DFT results

| compound | case | method | remark | result |
|---|---|---|---|---|
| the third intermediate in the aqueous cleavage of the Si-O bond of Si(OH)2F-OSi(OH)3 (a cluster model of SiO2) by water | 4 further explicit waters, in pure water, associative path; at this point: adduct | B3LYP-D4/C-PCM | - | internuclear distance of the scissile Si–O bond to the leaving group 1.890 angstrom |
| non-crystalline InGaZnO4 | Zn atom (bonded to 3 O; to 4 O without the defect; 1.71 Å from the defect) at an O vacancy holding one H (charge -1; as H on metal; the missing O was bonded to 1 In, 2 Ga and 1 Zn; nearest metals Ga at 1.5 Å, Zn at 1.7 Å, In at 2.4 Å, Ga at 2.5 Å and Ga at 2.9 Å) | HSE06 on r²SCAN geometries | such values missed their lab check; a learned potential made the glass; it may ionize in a larger cell; metals trap two of the electrons, and in HSE06 such forms are almost never as stable as charge +1 | ⁶⁷Zn quadrupole coupling C_Q (eQV_zz/h) 20.7 MHz |
| glassy As2Se3 | reaction As-As + HCl → As-Cl + H-As of one molecule with one As-As bond, at one 2.53 Å bond picked for a low product, with the attacked As bonded to 2 Se and 1 As, and the leaving As to 1 Se and 2 As at angles of 85° and 95° to the bond | PBE0-D3(BJ) on r²SCAN+rVV10 geometries | the same calculation in r2SCAN+rVV10 missed its lab check on reaction energies; a learned potential made the glass | ΔE_r with respect to the isolated gas molecule and the empty glass host (exothermic if < 0) -0.21 eV |
| InAlP2 (P-4m2) with Sn on 3.12% of the Al sites (3.4×10²⁰ cm⁻³) | ordered alloy, periodic array of neutral dopants, at the undoped r2SCAN lattice, no spin-orbit coupling | TASK on r²SCAN geometries | not checked against measurements; other states lie between the host-like edges; the band edge that is followed isn't the host's outermost in this method | calculated doping-induced band gap change between the host-like band edges -0.008 eV |
| m-zirconia | osmium substituting for zirconium (Os_Zr), charge +1, spin 3/2, about C1 symmetry, nucleus: O with 1 Os at 1.94 Å and 2 Zr at 2.12 to 2.13 Å, 1.94 Å from the atom with the most spin | r²SCAN on HSE06 geometries | - | eQV_zz/h at the ¹⁷O nucleus -3.91 MHz; local spin population from Voronoi analysis 0.117 electrons |
| amorphous mixed oxide of indium, gallium and zinc in the atomic proportions 1:1:2 | Zn atom (bonded to 5 O; 3.27 Å from the defect) at an O vacancy with one H 3.1 Å away (charge -1; as H on metal; the missing O was bonded to 2 Ga and 1 Zn; the metals nearest to the vacant site are In at 1.8 Å, Zn at 2.1 Å, Ga at 2.7 Å, In at 3.0 Å and Ga at 3.1 Å) | r2SCAN meta-GGA | not checked against measurements; a learned potential made the glass; it may ionize in a larger cell; metals trap two of the electrons, and in HSE06 such forms are almost never as stable as charge +1; without the cell's charged background, about 0.2 eV higher per unit of positive charge; with the core hole its sign may differ | initial-state Zn 1s core-level binding energy shift relative to the Zn average in the defect-free film -0.12 eV; Zn 1s BE shift (initial state only, same atom, defective minus pristine) 0.11 eV |
| reaction TiI4(g) + 5 SiH4(g) → TiSi2(s) + 3 SiH3I(g) + 11/2 H2(g) + 1/2 I2(g) | - | optB88-vdW//rev-vdW-DF2 | this method missed its lab check, putting depositions too far uphill | ΔE_rxn (electronic) 1.02 eV; Gibbs reaction energy at 200 °C, all gases at 1 bar each -0.68 eV; Gibbs reaction energy at 300 °C, all gases at 1 bar each -0.99 eV; Gibbs reaction energy at 400 °C, all gases at 1 bar each -1.33 eV |
| monoclinic HfO2(010) film contacted on both sides by W(110) | O atom (bonded to 4 Hf at 2.12 to 2.29 Å; 4.0 Å from the defect's centre; 4.1 Å into the monoclinic HfO2(010) from the electrode's outer plane) at N on O's site (1.5 Å outside the electrode's outer plane) in a stack | PBEsol ΔSCF on r²SCAN geometries | atoms' shifts narrowly missed their lab check; one small model of the interface; atoms move off their sites | O 1s CLS vs. the same atom with the defect absent -0.10 eV; contribution of initial-state effects to the oxygen 1s XPS shift compared with the same atom without the defect -0.14 eV; final-state component of the O 1s CLS vs. the same atom in the defect-free cell 0.04 eV |